Calculations on an O vacancy near the interface of SiO2 on the (0001) and (000-1) faces of 4H-SiC (3.4 Å from interface 1 on the amorphous SiO2 side, Si-face (0001) 4H-SiC/SiO2 interface, bonded to 2 Si atoms) with TASK (remark: one site in one model; shallow levels aren't counted) yield a most stable defect charge state at the valence-band edge of 4H-SiC of 2 e and an equilibrium defect charge with EF aligned to the bottom of the conduction band of 4H-SiC of 0.00 e.